First-principles data

Compound; Symmetry; Case; Theory; Remark; Result
*SiH3OH → *SiH2OH + *H over Ru(0001); -; -; harmonic transition-state theory on optB88-vdW//rev-vdW-DF2; "the same calculation in rev-vdW-DF2 missed its lab check on barriers; a bond is so stretched that an adsorbate may be little more than its pieces; it probably has a faster way to split; no saddle was found on the path; a reactant or product has no intact minimum"; log10(k_rev/s⁻¹) at 300 °C, per site at unit coverages 8.3
(110)-oriented silicon in which every top surface atom carries one F atom; -; "etch step (*Si)SiF3 → *SiF + SiF2(g) (SiF2 leaving; once the site has reacted with 2 F2), 1.25 nm² surface cell"; RPBE//r2SCAN+rVV10; "r2SCAN+rVV10 missed its lab check on desorption; may include the relief of strain in an etched pit"; "ΔE_rxn (to separated products) -0.47 eV; desorption energy of the gas-phase product -0.73 eV"
cyclo-CH(CH2CH3)CH2CH2CH2CH2 adsorbed on the Al/Co-terminated CoAl(110) surface; -; -; detailed balance with unit sticking on r2SCAN+rVV10//rev-vdW-DF2; "the same calculation in rev-vdW-DF2 missed its lab check on binding energies; the slab's lower magnetic state isn't used"; "log10 of the desorption rate constant in s⁻¹ at 200 °C 8.2; log10 of the desorption rate constant in s⁻¹ at 300 °C 9.7; log10 of the desorption rate constant in s⁻¹ at 400 °C 10.8"
O-doped wurtzite Al0.75Sc0.25N with O on 6.25% of anion sites and charge-compensating vacancies on 2.08% of cation sites; -; (0001) film, -1% biaxial strain, one Al35Sc12N45O3 SQS; DFT-LDA; the same calculation in r2SCAN+rVV10 missed its lab check; k_t^2 12.8 %
Os–Bi pair (neutral atoms, isolated); -; lowest electronic state found, relative to the separated-atom limit; scalar-relativistic r2SCAN; not checked against measurements; "interaction potential at an internuclear distance of 0.45 Å 8212.6 eV; interaction potential at an internuclear distance of 0.5 Å 5704.8 eV; interaction potential at an internuclear distance of 0.6 Å 2981.6 eV; interaction potential at an internuclear distance of 0.7 Å 1676.7 eV; interaction potential at an internuclear distance of 0.8 Å 984.9 eV; interaction potential at an internuclear distance of 0.9 Å 599.7 eV"
HfZrO4; Cmmm; Cr interstitial, Δμ_i = 0 for all elements, relative to the elemental phases; rev-vdW-DF2 with HSE06 band edges; "a lower state may be missing; not checked against measurements"; "defect formation energy at mid-gap 0.05 eV; equilibrium charge state for a mid-gap Fermi level 3 e"
unmodified WO3(001) in the monoclinic phase; -; ordered monolayer of the amine C6H7N (R-NH2 → RNH2*, R = phenyl), 2-molecule cell, 3.69 molecules/nm²; rev-vdW-DF2; not checked against measurements; "reaction energy per molecule relative to the uncoated surface and gas-phase molecules (negative = favorable) -1.50 eV; reaction energy per unit area relative to the uncoated surface and gas-phase molecules (negative = favorable) -5.5 eV/nm²"
Pca21-phase Hf0.5Zr0.5O2 doped with 6.25% La and 6.25% Sc (cation-site basis) and containing 3.12% compensating O vacancies (O-site basis); -; σ = 0, Hf14Zr14La2Sc2O62 SQS (one configuration), homogeneous P reversal through P4_2/nmc; HSE06 on r2SCAN+rVV10 geometries; "not checked against measurements; the polar phase is strongly distorted; the tetragonal structure is distorted; the reversed state isn't stable"; barrier to reach the tetragonal phase 25.0 meV per formula unit
clean cobalt (0001) surface; -; ordered monolayer of the sulfonic acid C8H18O3S (R-SO3H → RSO3* + ½ H2, R = octyl), 1-molecule cell, 3.81 molecules/nm²; rev-vdW-DF2; not checked against measurements; "reaction energy per molecule relative to the uncoated surface and gas-phase molecules (negative = favorable) -1.81 eV; reaction energy per unit area relative to the uncoated surface and gas-phase molecules (negative = favorable) -6.9 eV/nm²; work function of the bare surface 5.22 eV"
(11-21) TaSi2 surface; P6422; outer planes as cut: TaSi2/Si/TaSi/Si at depths of 0.0/0.3/0.4/1.8 Å; r2SCAN+rVV10//rev-vdW-DF2; not checked against measurements; E_surf 3.01 J m⁻²
the reaction MoOF4* → MoOF3* + F* on Mo(110); -; -; harmonic transition-state theory on r2SCAN+rVV10//rev-vdW-DF2; "the same calculation in rev-vdW-DF2 missed its lab check on barriers; it probably has a faster way to split"; "lg(k_fwd/s⁻¹) at 200 °C 11.5; lg(k_fwd/s⁻¹) at 300 °C 11.7; lg(k_fwd/s⁻¹) at 400 °C 11.8; log10(k_rev/s⁻¹) at 300 °C, per site at unit coverages 6.1; log10 of the reaction probability per incident gas molecule at 300 °C 0.0"
layered hexagonal (held flat) GaN with Mg on 4.17% of the cation sites and Ti on 4.17% of the cation sites; -; stress-free, one quasi-random Ga44Mg2Ti2N48 cell; HSE06 on r2SCAN+rVV10 geometries; this method missed its lab check; calculated E_g (counting any defect levels) 2.81 eV
CH3N(C)CH2CH2N(CH2)CH3 adsorbed on Al/Ni-terminated NiAl(110); -; -; r2SCAN+rVV10//rev-vdW-DF2; the same calculation in rev-vdW-DF2 missed its lab check; E_form (ref. CH4(g), NH3(g), H2(g)) 7.28 eV
wurtzite AlN with Mg on 16.7% of the cation sites and Ta on 8.33% of the cation sites; -; (0001) film at +3% biaxial strain, one quasi-random Al36Mg8Ta4N48 cell, uniform polarization reversal through the layered hexagonal structure; r2SCAN+rVV10; not checked against measurements; "polarization switching barrier 120.7 meV per formula unit; energy difference between the reversed and initial states at fixed dopant positions 6.1 meV per formula unit; spontaneous polarization P_s (half the switched charge along c) 110.8 μC/cm²"
amorphous multicomponent oxide with In, Ga and Zn cations in a mole ratio of 1:3:2; -; O atom (neighbours Ga at 1.83 Å (which has 4 O), Ga at 1.87 Å (5 O), Ga at 1.96 Å (5 O)), pristine structure from quench run 1; r2SCAN meta-GGA; "not checked against measurements; a learned potential made the glass"; initial-state O 1s core-level binding energy shift relative to the O average in the defect-free film -0.33 eV
unsupported (010) nanosheet comprising 12 cationic layers of orthorhombic Pca21-HfO2; -; c as the polar axis, unpassivated; one-shot HSE06 on r2SCAN+rVV10 orbitals and geometries; "not checked against measurements; the k-mesh can miss a band edge"; "mean IE of the two faces 8.18 eV; depth of the conduction band minimum below the vacuum level, averaged over both faces 2.67 eV; calculated E_g (counting any surface states) 5.51 eV"